| Formula | Symmetry | Theory | Result |
|---|---|---|---|
| orthorhombic LaIrZn₂ | Cmcm, orthorhombic | DFT-r2SCAN | ε_2^inter(3 eV) 16; ε_2^inter(5 eV) 6.8 |
| orthorhombic Zr₄PdN₂ | Cmcm, orthorhombic | DFT-r2SCAN | ε_2^inter(0.5 eV) 52; ε_2^inter(0.75 eV) 40; ε_2^inter(1 eV) 34; ε_2^inter(1.25 eV) 27; ε_2^inter(1.5 eV) 21; ε_2^inter(2 eV) 16 |
| orthorhombic TaNb₅W₆ | Immm, orthorhombic | DFT-r2SCAN | ε_2^inter(0.5 eV) 35; ε_2^inter(0.75 eV) 26; ε_2^inter(1 eV) 24; ε_2^inter(1.25 eV) 22; ε_2^inter(1.5 eV) 24; ε_2^inter(2 eV) 17 |
| cubic DyZn | Pm3̄m, cubic | DFT-r2SCAN | ε_2^inter(3 eV) 14; ε_2^inter(5 eV) 5.5 |
| MgIr2Al | Fm-3m | DFT-r2SCAN | ε_2^inter(3 eV) 13; ε_2^inter(5 eV) 6.8 |
| orthorhombic LaRh₃BAs | Cmcm, orthorhombic | DFT-r2SCAN | ε_2^inter(3 eV) 14; ε_2^inter(5 eV) 8.0 |
| orthorhombic Y₂As | Pnma, orthorhombic | r²SCAN+rVV10 | ε_2^inter(0.5 eV) 28; ε_2^inter(0.75 eV) 25; ε_2^inter(1 eV) 28; ε_2^inter(1.25 eV) 20; ε_2^inter(1.5 eV) 13; ε_2^inter(2 eV) 11 |
| hexagonal ScPd₃ | P6₃/mmc, hexagonal | DFT-r2SCAN | ε_2^inter(0.5 eV) 38; ε_2^inter(0.75 eV) 28; ε_2^inter(1 eV) 30; ε_2^inter(1.25 eV) 21; ε_2^inter(1.5 eV) 16; ε_2^inter(2 eV) 22 |
| monoclinic Y₆GeSi₂S₃ | C2/m, monoclinic | DFT-r2SCAN | ε_2^inter(3 eV) 7.8; ε_2^inter(5 eV) 6.8 |
| orthorhombic SrRu₂Ge₃ | Cmcm, orthorhombic | DFT-r2SCAN | ε_2^inter(0.5 eV) 63; ε_2^inter(0.75 eV) 49; ε_2^inter(1 eV) 36; ε_2^inter(1.25 eV) 24; ε_2^inter(1.5 eV) 17; ε_2^inter(2 eV) 12 |
| orthorhombic ScNiRhIr | Pmmm, orthorhombic | DFT-r2SCAN | ε_2^inter(3 eV) 16; ε_2^inter(5 eV) 8.9 |
| orthorhombic Co₂Pd₂Pt | Immm, orthorhombic | DFT-r2SCAN | ε_2^inter(3 eV) 13; ε_2^inter(5 eV) 5.6 |
| cubic Cu₆InO₈ | Fm3̄m, cubic | DFT-r2SCAN | ε_2^inter(3 eV) 5.4; ε_2^inter(5 eV) 3.0 |
| Zr2IrPt | Amm2 | DFT-r2SCAN | ε_2^inter(0.5 eV) 69; ε_2^inter(0.75 eV) 41; ε_2^inter(1 eV) 37; ε_2^inter(1.25 eV) 27; ε_2^inter(1.5 eV) 20; ε_2^inter(2 eV) 19 |
| orthorhombic Rh₄CuAl₃ | Pmmm, orthorhombic | DFT-r2SCAN | ε_2^inter(3 eV) 12; ε_2^inter(5 eV) 4.6 |
| orthorhombic HfNiRuZn | Pmmm, orthorhombic | DFT-r2SCAN | ε_2^inter(0.5 eV) 37; ε_2^inter(0.75 eV) 34; ε_2^inter(1 eV) 28; ε_2^inter(1.25 eV) 31; ε_2^inter(1.5 eV) 31; ε_2^inter(2 eV) 29 |
| LuNi₂ Laves phase | Fd3̄m, cubic | DFT-r2SCAN | ε_2^inter(3 eV) 14; ε_2^inter(5 eV) 5.9 |
| orthorhombic CaPdSi | Pnma, orthorhombic | DFT-r2SCAN | ε_2^inter(3 eV) 10; ε_2^inter(5 eV) 6.2 |
| orthorhombic NbCo | Pnma, orthorhombic | DFT-r2SCAN | ε_2^inter(3 eV) 25; ε_2^inter(5 eV) 13 |
| Ni2PtZn4 | I4/mmm | DFT-r2SCAN | ε_2^inter(0.5 eV) 51; ε_2^inter(0.75 eV) 32; ε_2^inter(1 eV) 38; ε_2^inter(1.25 eV) 31; ε_2^inter(1.5 eV) 30; ε_2^inter(2 eV) 13 |
| Ag2RhIn | P4/mmm | DFT-r2SCAN | ε_2^inter(0.5 eV) 49; ε_2^inter(0.75 eV) 47; ε_2^inter(1 eV) 37; ε_2^inter(1.25 eV) 25; ε_2^inter(1.5 eV) 20; ε_2^inter(2 eV) 14 |
| orthorhombic BaCu₄Si₂ | Cmmm, orthorhombic | DFT-r2SCAN | ε_2^inter(3 eV) 9.1; ε_2^inter(5 eV) 6.3 |
| tetragonal Y₂Pt₂In | P4/mbm, tetragonal | DFT-r2SCAN | ε_2^inter(0.5 eV) 65; ε_2^inter(0.75 eV) 53; ε_2^inter(1 eV) 34; ε_2^inter(1.25 eV) 22; ε_2^inter(1.5 eV) 17; ε_2^inter(2 eV) 17 |
| Ca3Ag4Ga2 | C2/m | DFT-r2SCAN | ε_2^inter(0.5 eV) 100; ε_2^inter(0.75 eV) 67; ε_2^inter(1 eV) 41; ε_2^inter(1.25 eV) 24; ε_2^inter(1.5 eV) 17; ε_2^inter(2 eV) 15 |